When C on Si's site near the interface of SiO2 on 4H-SiC(1-100) (1.3 Å into the 4H-SiC from interface 2, at a site bonded to 3 C + 1 O) is calculated with r2SCAN (remark: one site in one model; shallow levels aren't counted), the stable charge across the gap of 4H-SiC is 0.00 e.